{"formula": "orthorhombic sodium silver selenide (NaAgSe)", "sg": "Pnma", "xc": "r2SCAN+rVV10", "volume [Å^3/atom]": 20.9}
{"formula": "rhombohedral nickel hexafluorosilicate (NiSiF6)", "sg": "R-3", "xc": "r2SCAN+U", "volume [Å^3/atom]": 10.8}